| formula | system | method | remark | result |
|---|---|---|---|---|
| Zr-doped wurtzite AlN with Zr on 6.25% of cation sites and charge-compensating vacancies on 2.08% of cation sites | (0001) film, +3% biaxial strain, one Al44Zr3N48 SQS, single-domain | LDA | not checked against measurements | elastic constant C11 317 GPa; elastic constant C12 112 GPa; elastic constant C13 117 GPa; elastic constant C33 213 GPa; elastic constant C44 122 GPa |
| Pca2₁ ZrO2 with 3.12% Be on cation sites, compensated by vacancies on 1.56% of O sites | (001) layer strained biaxially by 0%, random alloy modelled by a single Zr31BeO63 SQS, no domain walls, long axis as 1 and polarization direction as 3, fluorite taken as the nonpolar reference | PBEsol | not checked against measurements | elastic constant C11 334 GPa; elastic constant C22 354 GPa; elastic constant C33 345 GPa; elastic constant C23 116 GPa; elastic constant C13 109 GPa; elastic constant C12 135 GPa |
| Pca2₁ ZrO2 with 6.25% La on cation sites, compensated by vacancies on 1.56% of O sites | (001) layer strained biaxially by -3%, random alloy modelled by a single Zr30La2O63 SQS, no domain walls, long axis as 1 and polarization direction as 3, fluorite taken as the nonpolar reference | PBEsol | not checked against measurements | elastic constant C11 391 GPa; elastic constant C22 334 GPa; elastic constant C33 373 GPa; elastic constant C23 147 GPa; elastic constant C13 144 GPa; elastic constant C12 182 GPa |
| wurtzite Al0.75Sc0.25N with Y on 8.33% of the cation sites | (0001) film at 0% biaxial strain, one quasi-random Al32Sc12Y4N48 cell, single domain | PBEsol | not checked against measurements | elastic constant C11 278 GPa; elastic constant C12 146 GPa; elastic constant C13 127 GPa; elastic constant C33 201 GPa; elastic constant C44 90 GPa |
| Ti-substituted Pca2₁ Hf0.5Zr0.5O2, 6.25% of cation sites | σ = 0, Hf15Zr15Ti2O64 SQS (one configuration), monodomain, direction 1 = longest axis, direction 3 = +P defined from the fluorite structure | r²SCAN+rVV10 | not checked against measurements | elastic constant C11 348 GPa; elastic constant C22 391 GPa; elastic constant C33 381 GPa; elastic constant C23 120 GPa; elastic constant C13 92 GPa; elastic constant C12 128 GPa |
| polar orthorhombic (Pca2_1) Hf0.5Zr0.5O2, Al on 6.25% of cation sites, Si on 3.12% of cation sites, compensating O vacancies on 1.56% of O sites | σ = 0, Zr15Hf14Al2SiO63 SQS (one configuration), monodomain, direction 1 = longest axis, direction 3 = +P defined from the fluorite structure | HSE06 | not checked against measurements; the polar phase is strongly distorted | elastic constant C11 257 GPa; elastic constant C22 391 GPa; elastic constant C33 391 GPa; elastic constant C23 133 GPa; elastic constant C13 69 GPa; elastic constant C12 106 GPa |
| polar orthorhombic (Pca21) ZrO2 with Y on 12.5% of the cation sites and compensating vacancies on 3.12% of the O sites | (111) film at +2% biaxial strain, one quasi-random Zr28Y4O62 cell, single domain, axis 1 the long one and 3 along the polarization as counted from fluorite | r²SCAN+rVV10 | not checked against measurements; the polar phase is strongly distorted; a more distorted form of the stress-free polar phase is lower | elastic constant C11 270 GPa; elastic constant C22 347 GPa; elastic constant C33 360 GPa; elastic constant C23 117 GPa; elastic constant C13 80 GPa; elastic constant C12 106 GPa |
| Pca2₁ Hf0.5Zr0.5O2 with 9.38% Ca on cation sites, compensated by vacancies on 4.69% of O sites | σ = 0, Zr15Hf14Ca3O61 SQS (one configuration), monodomain, direction 1 = longest axis, direction 3 = +P defined from the fluorite structure | r²SCAN | not checked against measurements; the polar phase is strongly distorted; a more distorted form of the stress-free polar phase is lower | elastic constant C11 300 GPa; elastic constant C22 332 GPa; elastic constant C33 368 GPa; elastic constant C23 121 GPa; elastic constant C13 106 GPa; elastic constant C12 137 GPa |
| polar orthorhombic (Pca21) HfO2 with Pb on 6.25% of the cation sites and compensating vacancies on 3.12% of the O sites | stress-free, one quasi-random Hf30Pb2O62 cell, single domain, axis 1 the long one and 3 along the polarization as counted from fluorite | r²SCAN+rVV10 | not checked against measurements | elastic constant C11 363 GPa; elastic constant C22 355 GPa; elastic constant C33 358 GPa; elastic constant C23 116 GPa; elastic constant C13 102 GPa; elastic constant C12 129 GPa |
| Mo-doped polar orthorhombic (Pca2_1) ZrO2 with Mo on 12.5% of the cation sites and compensating vacancies on 6.25% of the cation sites | σ = 0, Zr26Mo4O64 SQS (one configuration), monodomain, direction 1 = longest axis, direction 3 = +P defined from the fluorite structure | r²SCAN | not checked against measurements | elastic constant C11 211 GPa; elastic constant C22 301 GPa; elastic constant C33 315 GPa; elastic constant C23 108 GPa; elastic constant C13 67 GPa; elastic constant C12 92 GPa |
| polar orthorhombic (Pca2_1) Hf0.5Zr0.5O2, La on 12.5% of cation sites, Ge on 6.25% of cation sites, compensating O vacancies on 3.12% of O sites | σ = 0, Hf13Zr13La4Ge2O62 SQS (one configuration), monodomain, direction 1 = longest axis, direction 3 = +P defined from the fluorite structure | r²SCAN | not checked against measurements | elastic constant C11 280 GPa; elastic constant C22 337 GPa; elastic constant C33 327 GPa; elastic constant C23 121 GPa; elastic constant C13 91 GPa; elastic constant C12 121 GPa |
| wurtzite GaN with Ge on 6.25% of the cation sites and compensating vacancies on 2.08% of the cation sites | stress-free, one quasi-random Ga44Ge3N48 cell, single domain | HSE06 | not checked against measurements | elastic constant C11 353 GPa; elastic constant C12 127 GPa; elastic constant C13 93 GPa; elastic constant C33 385 GPa; elastic constant C44 97 GPa |